| formula | case | functional | remark | result |
|---|---|---|---|---|
| OH-terminated a-InGaZnO4 with 6.9 HCl/nm² adsorbed (rearranged structure) | surface unit cell of 1.16 nm² | r2SCAN+rVV10 | a rebuilt layer, which a real surface needn't reach; one patch of a glass that a learned potential made | number of back bonds broken in the simulation cell 10 |
| α-cristobalite SiO2(101) surface with 4.9 single silanols/nm² | etch step (*O)2SiF2 + NH3(g) → (*O)SiF2(NH2) + *OH (NH3 breaking the Si-O back bond; once the site has reacted with 1 HF), 1.63 nm² supercell | HSE06-D3(BJ)//r2SCAN+rVV10 with a CCSD(T) cluster correction | r2SCAN+rVV10 missed its lab check on barriers | intrinsic activation barrier (referenced to the adsorbed reactants) 1.71 eV; TS energy relative to isolated reactants 1.03 eV; reverse barrier height 0.68 eV |